Q: What does r²SCAN+rVV10 shifted to the HSE06 gap give for Cs5SiAs3 (Pnma)?
A: The calculated energy difference ΔE (absorption onset minus band gap) is 0.23 eV, the E_onset (direct absorption, α = 10/μm) is 2.12 eV, the α_dir(589 nm) is 9.1 per μm and the ideal solar conversion efficiency of a 0.5 micron thick PV cell without phonon-assisted absorption is 25.2 %.

Q: What does DFT (r2SCAN) give for Sn-119 Moessbauer spectrometry of SnGa2Ti5 (I4/mcm)?
A: The Sn isomer shift δ (vs. CaSnO3 or SnO2) is 1.63 mm/s, the quadrupolar splitting for Sn is -0.23 mm/s, the EFG Vzz (Sn) is 2.82 ×10²¹ V/m² and the tin electric field gradient (EFG) asymmetry parameter is 0.00.